Computed values

At the rev-vdW-DF2 level, decomposition of adsorbed Zn(C₂H₅)₂ to adsorbed Zn(C₂H₅) and adsorbed C₂H₅ on Ru(0001) with 9.8 preadsorbed O atoms per nm² (periodic surface cell of 1.02 square nanometres) shows a d_TS(Zn-C), breaking bond of 2.10 Å, a TS imaginary mode frequency with a frozen slab (absolute value) of 250 cm⁻¹, a net adsorbate charge at the transition state from Bader analysis of 0.42 e and a zero-point energy correction to the forward activation energy of -0.02 eV.